Calculations on H abstraction from adsorbed cyclo[CH2CH2CH2CH2CHCH] giving adsorbed cyclo[CH2CH2CH2CHCHCH] and adsorbed H on Si-terminated C54-TiSi2(111) with r²SCAN+rVV10//rev-vdW-DF2 (remark: the same calculation in rev-vdW-DF2 missed its lab check) yield an activation barrier from the adsorbed reactant of 1.16 eV and an energy of the transition state relative to the gas-phase reactant of 0.24 eV.

With optB88-vdW//rev-vdW-DF2, we obtain for HCO(a) → CO(a) + H(a) on the Mo(110) facet (remark: the same calculation in rev-vdW-DF2 missed its lab check) an activation barrier from the adsorbed reactant of 0.70 eV.

With r²SCAN+rVV10//rev-vdW-DF2, we obtain for SiClI2_ads → SiI2_ads + Cl_ads on silicon-terminated NiSi2(111) (remark: the same calculation in rev-vdW-DF2 missed its lab check; a reactant or product has no intact minimum) an activation barrier from the adsorbed reactant of 0.88 eV.

Calculations on the reaction ScCpCl* → Sc(Cp)* + Cl* on Sc/Si-terminated ScSi(010) (axes c < a < b) with optB88-vdW//rev-vdW-DF2 (remark: the same calculation in rev-vdW-DF2 missed its lab check; the program warned about an electronic state) yield an activation barrier from the adsorbed reactant of 0.85 eV.

With r²SCAN+rVV10//rev-vdW-DF2, we obtain for CCHCHC(CC)CC* → CCHCHCCC* + C2* on Ru(10-11) (remark: the same calculation in rev-vdW-DF2 missed its lab check; the barrier may be far too high, as the path may not begin at the reactant's lowest pose) an activation barrier from the adsorbed reactant of 1.19 eV.

With optB88-vdW//rev-vdW-DF2, we obtain for Al(N(CH3)2)I(ad) dissociation to Al(N(CH3)2)(ad) + I(ad) over Al3Sc(111) (Al/Sc termination) (remark: the same calculation in rev-vdW-DF2 missed its lab check) an activation barrier from the adsorbed reactant of 0.32 eV.

Calculations on the reaction ZrBr4* → ZrBr3* + Br* on Si-terminated ZrSi2(021) (axes c < a < b) with RPBE//rev-vdW-DF2 yield an activation barrier from the adsorbed reactant of 0.18 eV and an energy of the transition state relative to the gas-phase reactant of 0.13 eV.

Calculations on the reaction HCO* → CH* + O* on Ir(111) with RPBE//rev-vdW-DF2 yield an activation barrier from the adsorbed reactant of 1.55 eV.

Calculations on the reaction dmap* → CH3N(CH3)CH2C(CH3)O* + H* on Al-terminated θ-CuAl2(001) (dmap: 1-dimethylamino-2-propoxide) with r²SCAN+rVV10//rev-vdW-DF2 (remark: the same calculation in rev-vdW-DF2 missed its lab check; the saddle has no imaginary mode on a rigid slab) yield an activation barrier from the adsorbed reactant of 1.96 eV.

Calculations on SiH2I(a) → SiHI(a) + H(a) on the Cu(111) facet with RPBE//rev-vdW-DF2 yield an activation barrier from the adsorbed reactant of 0.52 eV.

With RPBE//rev-vdW-DF2, we obtain for SiH2Cl* dissociation to SiH2* + Cl* on the CoSi(100) surface exposing both Co and Si an activation barrier from the adsorbed reactant of 0.12 eV.

Calculations on the reaction Co(CH3C(CH2)CH3)Cl* → CoCl* + CH3C(CH2)CH3* on Al/Co-terminated CoAl(110) with rev-vdW-DF2 (remark: this method missed its lab check; the saddle has no imaginary mode on a rigid slab; the program warned about an electronic state) yield an activation barrier from the adsorbed reactant of 0.69 eV.

With RPBE//rev-vdW-DF2, we obtain for CH3C(O)2CHC(CH3)O* → acac* + O* on the Rh(211) surface (acac: acetylacetonate) an activation barrier from the adsorbed reactant of 0.16 eV.

With RPBE//rev-vdW-DF2, we obtain for the surface reaction CHNH2(a) → CHNH(a) + H(a) on the Si termination of hexagonal MoSi2(10-11) an activation barrier from the adsorbed reactant of 1.08 eV.

With RPBE//rev-vdW-DF2, we obtain for the reaction dmap* → CH3CHCH2N(CH3)CH3* + O* on Ni/Si-terminated NiSi(111) (dmap: 1-dimethylamino-2-propoxide) (remark: further bonds break past the saddle) an activation barrier from the adsorbed reactant of 1.16 eV.

Calculations on the surface reaction BH(ads) → B(ads) + H(ads) on W(110) with rev-vdW-DF2 (remark: this method missed its lab check) yield an activation barrier from the adsorbed reactant of 0.53 eV.

Calculations on the reaction CH3CHCH* → CH3CCH* + H* on Si-terminated Mo3Si(110) with optB88-vdW//rev-vdW-DF2 (remark: the same calculation in rev-vdW-DF2 missed its lab check) yield an activation barrier from the adsorbed reactant of 0.82 eV.

Calculations on TaBr3(ads) → TaBr2(ads) + Br(ads) on ε-TaN(10-11) (N termination) with r²SCAN+rVV10//rev-vdW-DF2 (remark: the same calculation in rev-vdW-DF2 missed its lab check) yield an activation barrier from the adsorbed reactant of 0.18 eV.

With RPBE//rev-vdW-DF2, we obtain for the reaction chd* → cyclo[CH2CHCHCHCHCH]* + H* on Co(0001) (chd: 1,3-cyclohexadiene) an activation barrier from the adsorbed reactant of 0.25 eV and an energy of the transition state relative to the gas-phase reactant of 0.27 eV.

Calculations on the reaction CHCHCCHCH* → CHCHCCHC* + H* on Ni(111) with rev-vdW-DF2 (remark: this method missed its lab check) yield an activation barrier from the adsorbed reactant of 0.72 eV.

With optB88-vdW//rev-vdW-DF2, we obtain for the dissociation of Al(CH3CH(CH2)CH3)2Br* into Al(CH3CH(CH2)CH3)Br* and CH3CH(CH2)CH3* on Al-terminated γ-TiAl(110) (remark: the same calculation in rev-vdW-DF2 missed its lab check) an activation barrier from the adsorbed reactant of 0.08 eV and an energy of the transition state relative to the gas-phase reactant of -1.50 eV.

Calculations on CH2CHC_ads → CH2CC_ads + H_ads on aluminum-terminated Al3Ti(110) with optB88-vdW//rev-vdW-DF2 (remark: the same calculation in rev-vdW-DF2 missed its lab check) yield an activation barrier from the adsorbed reactant of 1.20 eV.

Calculations on CH2N_ads → HCN_ads + H_ads on aluminum-terminated RuAl(100) with RPBE//rev-vdW-DF2 yield an activation barrier from the adsorbed reactant of 2.04 eV.

With r²SCAN+rVV10//rev-vdW-DF2, we obtain for the reaction AlH(CH3)* → AlH* + CH3* on Al/Rh-terminated RhAl(110) (remark: the same calculation in rev-vdW-DF2 missed its lab check; a bond is so stretched that an adsorbate may be little more than its pieces; the barrier may be far too high, as the path may not begin at the reactant's lowest pose) an activation barrier from the adsorbed reactant of 1.47 eV.